First-principles data

RbNaLa₂Br₈ (P2/m, no. 10); r2SCAN+rVV10; mean Bader charge (Rb) 0.85 e; mean Bader charge (Na) 0.88 e; mean Bader charge (La) 2.03 e; mean Bader charge (Br) -0.72 e
CaLuNi2Al4 (Amm2); r2SCAN; mean Bader charge (Ca) 1.31 e; mean Bader charge (Lu) 1.53 e; mean Bader charge (Ni) -3.07 e; mean Bader charge (Al) 0.82 e
La4IrZn (F-43m); r2SCAN; mean Bader charge (La) 0.82 e; mean Bader charge (Ir) -2.17 e; mean Bader charge (Zn) -1.09 e
Li₄RaN₂ (I4₁/amd, no. 141); r2SCAN; mean Bader charge (Li) 0.85 e; mean Bader charge (Ra) 1.24 e; mean Bader charge (N) -2.31 e
LaRhSi₂ (Pnma, no. 62); r2SCAN; mean Bader charge (La) 1.49 e; mean Bader charge (Rh) -1.03 e; mean Bader charge (Si) -0.23 e
MgPtSi (Pnma, no. 62); r2SCAN; mean Bader charge (Mg) 1.65 e; mean Bader charge (Pt) -2.12 e; mean Bader charge (Si) 0.46 e
LaMoO₄Br (Pc, no. 7); r2SCAN; mean Bader charge (La) 2.23 e; mean Bader charge (Mo) 2.78 e; mean Bader charge (O) -1.08 e; mean Bader charge (Br) -0.71 e
NbCoRuAl (F-43m); r2SCAN; mean Bader charge (Nb) 1.18 e; mean Bader charge (Co) -0.74 e; mean Bader charge (Ru) -2.12 e; mean Bader charge (Al) 1.68 e
Sr₃InBi₃ (Pnma, no. 62); r2SCAN+rVV10; mean Bader charge (Sr) 1.39 e; mean Bader charge (In) 0.17 e; mean Bader charge (Bi) -1.44 e
ScZrFeRu (F-43m, no. 216); r2SCAN; mean Bader charge (Sc) 1.47 e; mean Bader charge (Zr) 1.37 e; mean Bader charge (Fe) -1.01 e; mean Bader charge (Ru) -1.83 e
CaPdGa₂Ge (Imm2, no. 44); r2SCAN; mean Bader charge (Ca) 1.40 e; mean Bader charge (Pd) -0.73 e; mean Bader charge (Ga) -0.02 e; mean Bader charge (Ge) -0.64 e
Ca₃Ni₂Zn₂Sb₄ (P-3m1, no. 164); r2SCAN; mean Bader charge (Ca) 1.43 e; mean Bader charge (Ni) -0.48 e; mean Bader charge (Zn) 0.37 e; mean Bader charge (Sb) -1.02 e
CaRh₂IrC (P4/mmm, no. 123); r2SCAN; mean Bader charge (Ca) 1.33 e; mean Bader charge (Rh) -0.11 e; mean Bader charge (Ir) -0.27 e; mean Bader charge (C) -0.84 e
Fe₂ICl₆ (C2/c, no. 15); r2SCAN+U+rVV10; mean Bader charge (Fe) 1.59 e; mean Bader charge (I) 0.05 e; mean Bader charge (Cl) -0.54 e
Cs2KP (P63/mmc); r2SCAN+rVV10; mean Bader charge (Cs) 0.61 e; mean Bader charge (K) 0.71 e; mean Bader charge (P) -1.93 e
TaNbB (Cmcm, no. 63); r2SCAN; mean Bader charge (Ta) 0.10 e; mean Bader charge (Nb) 0.97 e; mean Bader charge (B) -1.08 e